First-principles data

ωB97M-V/SMD//B3LYP-D4 with no outer waters gives the aqueous conversion of [Sn(HPO4)(OH)(H2O)]⁻ (distorted trigonal pyramidal, singlet, ligand bound by 1 phosphoryl O, protonated at phosphoryl O) to [Sn(H2PO4)(OH)2]⁻ (trigonal pyramidal, singlet, ligand bound by 1 phosphoryl O, protonated at phosphoryl O ×2) (balanced by liquid water; ligand, in any protonation state: phosphate) (remark: not checked against measurements) a standard Gibbs energy difference (products − reactants) at 25 °C of -4.3 kJ mol⁻¹. r²SCAN predicts that an In atom (bonded to 6 O; 3.40 Å from the defect) at an O vacancy holding one H (charge -1; as H on metal; the missing O was bonded to 2 In and 1 Ga; nearest metals In at 1.9 Å, In at 2.0 Å, Ga at 2.8 Å, In at 3.4 Å and In at 3.4 Å) in a-In-Ga-O (cation ratio In:Ga = 2:1) (remark: such values missed their lab check, which had only other elements; a learned potential made the glass; it may ionize in a larger cell; metals trap two of the electrons, and in HSE06 such forms are almost never as stable as charge +1; includes a lasting rearrangement of the glass; the sign means little, as η is near 1) has a ¹¹⁵In C_Q of -302 MHz and an electric-field-gradient (EFG) asymmetry η of 0.98. r²SCAN gives a Ga atom (bonded to 4 O at 1.80 to 1.89 Å) in amorphous Ga-Zn oxide (Ga:Zn = 2:1) (defect-free, quenched sample 6) (remark: such values missed their lab check; a learned potential made the glass) a ⁷¹Ga quadrupole coupling constant (C_Q) of 22.3 MHz and an electric-field-gradient (EFG) asymmetry η of 0.68. DD-RSH-CAM predicts that Li_Zr in ordered PbZr0.5Ti0.5O3 (space group R3m) has an ε(0/-3) − Ev of 1.12 eV and an Ec − ε(0/-3) of 3.29 eV. r2SCAN on r2SCAN+rVV10 geometries gives a C atom (in C8H19N2Ta; bonded to 3 H and C; one of 5 alike) of the adsorbed product of the step O-H* + O-Ta(NtBu)(NEt2)2* → (O)2Ta(NtBu)(NEt2)* + HNEt2 (earlier: Ta(NtBu)(NEt2)3 binds at O-H and loses NEt2 as HNEt2) on amorphous InGaZnO4 surface at a coverage of 6.9 OH per nm² (adsorption density 0.86 nm⁻²) (remark: one small patch, and a learned potential made the glass; the surface is metastable, as it has a lower form; the product may have lower forms) a C Bader charge (ground state) of 0.00 e, a Bader charge of C with the core hole (hole charge included) of -1.09 e, a number of electrons gained by the adsorbate on core-hole formation from Bader analysis, which overestimates the charge transfer of 0.13 and an initial-state C 1s CLS range over like atoms (max − min) of 0.17 eV. r²SCAN predicts that Sn substituting for Ti at the (131) twin boundary in C54 TiSi2 (1.37 solute atoms per nm², with a the shortest axis and c the longest) (remark: not checked against measurements) has a segregation energy relative to the equivalent site in bulk TiSi2 (negative if bound), most stable site of -0.48 eV. PBE0-D3(BJ)//ωB97X-D3(BJ) predicts that the gas-phase abstraction MoCp2Cl2 + SiH3 → MoCp2Cl + SiH3Cl (remark: the same calculation in ωB97M-V missed its lab check on transition metals' reaction enthalpies) has a ΔH of reaction at 298 K of -163.8 kJ mol⁻¹. rev-vdW-DF2 predicts that Ru(cymene)(tmm) adsorbed on Ru(0001) precovered with 7.5 CO per nm² (1.59 nm² cell, cymene: p-cymene, tmm: trimethylenemethane) has a minimum adsorbate–surface C–Ru distance of 2.23 Å, a largest Ru-C bond length inside the adsorbate of 2.37 Å, a largest C-C bond length inside the adsorbate of 1.54 Å and a r(C–H) within the adsorbate of 1.15 Å. r²SCAN predicts that S_Si + H near the Si4O5N2/Si(001) interface (Si side of interface 1, d = 2.9 Å) (remark: one site in one model; shallow levels aren't counted) has a thermodynamically stable charge state with the Fermi level at the Si valence band maximum of 1 e and a stable charge state at the Si CBM of 0.00 e. G0W0@ωB97X-D3(BJ)//ωB97X-D3(BJ) gives gaseous SO3 (name: sulfur trioxide) (remark: not checked against measurements) a BE of occupied level 6 (levels counted from the highest, degeneracies grouped) of 20.9 eV, a BE of occupied level 7 (levels counted from the highest, degeneracies grouped) of 33.6 eV and a BE of occupied level 8 (levels counted from the highest, degeneracies grouped) of 37.2 eV. HSE06 gives C on O's site next to Y on Hf's site in monoclinic HfO2 (space group P21/c) (charge 0, spin 1/2, on the O site with 3 Hf at a mean 2.08 Å, about C1 symmetry, nucleus: Hf with 7 O at 2.04 to 2.24 Å, 3.15 Å from the atom with the most spin) a net spin within the atom's Voronoi cell of 0.009 electrons, an integrated s spin density inside the atomic PAW sphere of 0.001 electrons, a p contribution to the site's PAW-sphere spin magnetisation of 0.001 electrons and an integrated d spin density inside the atomic PAW sphere of 0.008 electrons. TASK on r2SCAN geometries predicts that cubic In2O3 (space group Ia-3) in which Ge replaces 1.56% of the In atoms (4.8×10²⁰ cm⁻³) (uncharged dopants in a regular array, each next to 6 oxygen atoms, r2SCAN lattice as before doping, point symmetry -3 at the dopant, SOC ignored) (remark: not checked against measurements; another form is close in energy, and other methods may prefer it) has a cell volume times rms matrix element of the dopant potential between conduction states separated by 0.54 Å⁻¹ and lying 0.99 eV from the band edge of 54 eV Å³.